Calculated properties

| Compound | Symmetry | Functional | Average volume per atom [Å³ per atom] |
|---|---|---|---|
| YCrS3 | No. 62 | r²SCAN+rVV10 | 18.8 |
| BeTe4SeO10F4 | No. 6 | HSE06+D3 | 14.5 |